First-principles data

A C atom (bonded to 3 H and Si; one of 3 alike) of intact adsorbed SiMe3(OH) on amorphous HfO2 with 6.7 OH per nm² (coverage 0.84 per nm²) was studied in HSE06 ΔSCF on r2SCAN+rVV10 geometries (remark: not checked against measurements; one small patch, and a learned potential made the glass), where its core-level C 1s binding-energy shift (relative to C bonded to 3 H and Si in gaseous SiMe3(OH)) equals -1.00 eV.
A C atom (in C12H9Co2O6; bonded to 3 H and C; one of 3 alike) of reacted dicobalt hexacarbonyl tert-butylacetylene (split into C12H9Co2O6 (on N and Si) and H (on N)) on bare (0001) face of beta-Si3N4 (coverage 0.67 × 10¹⁴ cm⁻²) was studied in r2SCAN ΔSCF on r2SCAN+rVV10 geometries (remark: not checked against measurements; the surface is metastable, as it has a lower form; other products may be lower), where its core-level C 1s binding-energy shift (relative to C bonded to 3 H and C in gaseous CCTBA) equals -0.61 eV, its initial-state part of the C 1s shift (relative to C bonded to 3 H and C in gaseous CCTBA) equals 0.26 eV and its final-state (screening) part of the C 1s shift (relative to C bonded to 3 H and C in gaseous CCTBA) equals -0.87 eV.